Simulation summary

Task: estimate the DFT (PBEsol) result for ordered Ba₂SiSe₀.₅S₃.₅ in P1 (remark: doubtful).
Answer: hole mass (harmonic mean over directions) 0.589 m_e